Computed values

Crystal  Symmetry  System  Functional  Remark  Result
TiGeSb  P4/nmm  r2SCAN structure  DFT-PBEsol  -  areal ballistic conductance for transport normal to the (001) plane 0.253 ×10¹⁵ S/m²; areal ballistic conductance for transport normal to the (100) plane 0.561 ×10¹⁵ S/m²; areal ballistic conductance for transport normal to the (110) plane 0.482 ×10¹⁵ S/m²; areal ballistic conductance for transport normal to the (101) plane 0.517 ×10¹⁵ S/m²; areal ballistic conductance for transport normal to the (111) plane 0.473 ×10¹⁵ S/m²
bare, unpassivated (-111) surface of the monoclinic polymorph of ZrO2  -  N atom (in C2H6N; bonded to 2 C, and to Zr of the surface) of the adsorbed product of the step Hf(NMe2)4 → Hf(NMe2)3* + NMe2*, surface coverage 0.75 nm⁻²  HSE06 ΔSCF on r²SCAN+rVV10 geometries  its lab check passed, but had no case like this; the product may have lower forms  N 1s BE (vs. E_vac of the adsorbate-free surface, one-point calibration to experiment) 401.94 eV
reaction AlH2(N(CH3)2)* → AlH(N(CH3)2)* + H* on Al-terminated θ-CuAl2(001)  -  -  optB88-vdW//rev-vdW-DF2  this method puts whole depositions too far uphill  ΔEr (each adsorbed species calculated separately) 0.13 eV
a-SiOₓ (x = 1.75, Si40O70 model)  -  reaction Si-O + NH3 → Si-NH2 + H-O of one molecule with one Si-O bond, for a representative 1.63 Å Si–O bond, attacked Si coordinated by 3 O and 1 Si, leaving O by 2 Si, Si–O–Si angle 144°  r²SCAN+rVV10  barely checked against measurements; the glass is a bond-switching model; probably about 0.2 eV too low, to judge by coupled cluster on molecules  reaction barrier measured from the free molecule and the empty glass 2.06 eV; energy barrier relative to the most stable pre-reaction complex at the bond 2.62 eV